First-principles data

With HSE06, we obtain for substitutional Cl at the O site in low-density amorphous InGaZnO4 (ρ = 4.75 g/cm³) (mean value over the sites) (remark: a learned potential made the glass; not checked against measurements; some of its traps are shallow in r2SCAN, and may ionise in a larger cell) an Ec − ε(1+/1−) of -0.04 eV.